First-principles data

When Ho on GaAs is measured, the Schottky barrier for electrons is 0.74 eV (film, 1e+16 carriers per cm³, MOCVD-grown GaAs, metal deposited in UHV, I-V). r2SCAN with HSE06 band edges predicts that a Ho/GaAs(100) Schottky contact (remark: this method failed a lab check: a barrier's change between two contacts on one III–V crystal; this method failed a lab check: a barrier's change between two nitrides or other such compounds on Si or Ge; 4f levels left out) has an electron barrier of 0.09 eV and a hole barrier of 1.14 eV. r2SCAN+rVV10 with HSE06 band edges predicts that a pyrite-type PdAs₂(110) contact on cubic CaO(100) (remark: this method failed a lab check: a barrier's change between two metals on one substrate) has an electron barrier of 2.74 eV and a hole barrier of 2.57 eV.